crystal, space group, system, theory, remark, result
Al2IrRh3W2, "I4mm, #107", -, DFT (LDA), -, average volume per atom 13.6 Å³/atom
Co3Ni3Pt2, "Pmmm, #47", -, DFT (r2SCAN), -, average volume per atom 12.0 Å³/atom
PVS4, C2/m, "sheet, 2 layers", HSE06+D3(BJ), doubtful, VBM depth below vacuum 6.27 eV
Cs2NaInH6, Fm-3m, -, DFT (LDA), -, calculated widest gap in the density of states around E_F 0.433 eV; calculated energy of the lowest unoccupied state relative to the highest occupied state 0.433 eV
MoSi7C8, P3m1, "B substituting for C (site 2 of 8), 4.17% B", DFT (r2SCAN), -, electronic density of states near the Fermi level (within about 0.4 eV) 0.153 states/eV per atom
SnS2 (tin disulfide), "P42/nmc, #137", -, r2SCAN+D3(BJ), -, average volume per atom 25.9 Å³/atom
K2Mg2O7Si2, "P-31m, #162", -, hybrid DFT (HSE06), -, lattice parameter a 5.091 Å; c-axis lattice parameter 6.588 Å; ρ 3.312 g/cm³; average distance from each atom to its closest neighbor 1.881 Å; shortest interatomic contact 1.627 Å
Cu2Nb, "P6/mmm, #191", "Nb-site Mo (Mo_Nb), 1 out of 12", DFT (r2SCAN), doubtful, substitutional energy 0.96 eV
Co2RhAg2Al5, Amm2, -, vdW-DF3-opt1, -, electronic density of states near the Fermi level (within about 0.4 eV) 0.353 states/eV per atom
BrClZr, -, "neutral Cl-on-Br antisite defect (Cl_Br) in a sheet, 36 atoms per supercell", DFT (r2SCAN), doubtful, EA 3.05 eV
Hf2Se6Ta, -, "neutral Ta-on-Hf antisite defect (Ta_Hf) in a sheet, 36 atoms per supercell", optB86b-vdW, -, electronic density of states near the Fermi level (within about 0.4 eV) 0.353 states/eV per atom
IrRhTa, "P63/mmc, #194", -, hybrid DFT (HSE06), -, electronic density of states near the Fermi level (within about 0.4 eV) 0.505 states/eV per atom